Calculated properties

Hg$_2$CdMgSe$_4$ in I-42m, no. 121, thallium-on-cadmium substitution (TlCd), 1 out of 4 / HSE / energy of substitution 1.51 eV
orthorhombic-II hafnium dioxide, iron-on-hafnium substitution (FeHf), 1 out of 8 / GGA-PBEsol (remark: doubtful: two programs disagree under PBEsol) / energy of substitution 8.24 eV
stibnite antimony(III) sulfide in Pnma, no. 62, silicon-on-antimony substitution (SiSb) (3-fold site), 1 out of 16 / BEEF-vdW (remark: doubtful: it includes the strain energy of another functional's geometry) / energy of substitution 0.49 eV
ZnIr$_3$W$_2$ in P4/mmm, no. 123, gallium-on-zinc substitution (GaZn), 1 out of 4 / PET-MAD-S 1.6 (machine-learned potential) / energy of substitution -0.37 eV